Computed values

- diamond-cubic germanium (space group Fd-3m, No. 227), hydrogen–vacancy complex (H_i–V_Ge), at the measured lattice, charge 0, spin 1/2, about Cs symmetry, nucleus: H with 1 Ge at 1.54 Å, part of the defect, 2.75 Å from the atom with the most spin: HSE (remark: probably depends on the cell's size; sensitive to the k-mesh; rough, as it's sensitive to the k-mesh) isotropic ¹H HFCC a_iso -1.20 MHz, electron–nuclear dipolar coupling A_dip of ¹H (A∥ = A_iso + 2A_dip) 2.40 MHz
- cubic Y2O3 (space group Ia-3), Si on Y's site next to interstitial H, charge +1, spin 1/2, on the Y site with 6 O at a mean 2.28 Å, about C1 symmetry, nucleus: H with 1 O at 1.00 Å and 2 Y at 2.64 to 2.71 Å, part of the defect, 2.1 Å from the atom with the most spin: r²SCAN on HSE06 geometries (remark: this charge is never the stable one) isotropic ¹H HFCC a_iso -13.4 MHz, electron–nuclear dipolar coupling A_dip of ¹H (A∥ = A_iso + 2A_dip) 34.9 MHz, local spin population from Voronoi analysis 0.244 electrons
- alpha-quartz GeO2 (space group P3121), interstitial H next to interstitial H, charge +1, spin 1/2, about C1 symmetry, nucleus: H with 1 O at 0.98 Å, part of the defect, 2.81 Å from the atom with the most spin: r²SCAN on HSE06 geometries (remark: this charge is never the stable one) isotropic ¹H HFCC a_iso 27.1 MHz, electron–nuclear dipolar coupling A_dip of ¹H (A∥ = A_iso + 2A_dip) 6.17 MHz, local spin population from Voronoi analysis 0.019 electrons
- anatase TiO2 (space group I41/amd), Mg on Ti's site next to interstitial H, charge 0, spin 1/2, about Cs symmetry, nucleus: H with 1 O at 0.97 Å, part of the defect, 4.58 Å from the atom with the most spin: HSE (remark: this charge is never the stable one) isotropic ¹H HFCC a_iso 0.00 MHz, electron–nuclear dipolar coupling A_dip of ¹H (A∥ = A_iso + 2A_dip) 0.72 MHz, local spin population from Voronoi analysis 0.000 electrons
- ordered Hf0.5Zr0.5O2 (space group Pc, No. 7), hydrogen–titanium complex (H_i–Ti_Hf), polar orthorhombic phase, Hf and Zr in alternate (001) planes, charge -3, spin 1, about C1 symmetry, nucleus: H with 1 Hf at 1.97 Å, 1 Zr at 1.97 Å and 2 O at 2.15 to 2.17 Å, part of the defect, 2.64 Å from the atom with the most spin: HSE isotropic ¹H HFCC a_iso -1.21 MHz, electron–nuclear dipolar coupling A_dip of ¹H (A∥ = A_iso + 2A_dip) 4.14 MHz, local spin population from Voronoi analysis 0.019 electrons, net s-electron spin within the atom's projector augmented-wave sphere -0.001 electrons
- BN (space group F-43m), O on N's site next to interstitial H, charge +1, spin 1/2, about C3v symmetry, nucleus: H with 1 O at 1.14 Å and 1 B at 1.22 Å, part of the defect and with the most spin: PBEsol on HSE06 geometries (remark: this charge is never the stable one) isotropic ¹H HFCC a_iso 393 MHz, electron–nuclear dipolar coupling A_dip of ¹H (A∥ = A_iso + 2A_dip) 47.6 MHz, local spin population from Voronoi analysis 0.264 electrons
- monoclinic HfO2 (space group P21/c), S on O's site next to interstitial H, charge 0, spin 1/2, on the O site with 3 Hf at a mean 2.08 Å, about C1 symmetry, nucleus: H with 1 S at 1.84 Å and 2 Hf at 1.98 to 2.36 Å, part of the defect and with the most spin: HSE (remark: this charge is never the stable one) isotropic ¹H HFCC a_iso 632 MHz, electron–nuclear dipolar coupling A_dip of ¹H (A∥ = A_iso + 2A_dip) 8.05 MHz, local spin population from Voronoi analysis 0.369 electrons, net s-electron spin within the atom's projector augmented-wave sphere 0.165 electrons, site-projected net spin of p character (PAW sphere) 0.002 electrons